DFT results

Compound, Symmetry, System, Theory, Lattice thermal conductivity (a) [W/(m K)], Lattice thermal conductivity (b) [W/(m K)], Lattice thermal conductivity (c) [W/(m K)]
GaNiNd3S7, "P6_3, #173", temperature: 600 K, r²SCAN, 0.78, 0.78, 1.3